ThIr$_{5}$ (space group P6/mmm) was studied in DFT (r2SCAN), where its percent a-axis strain at 1% volumetric strain equals 0.36 and its percentage lattice strain Δc/c at 1% volume dilatation equals 0.27.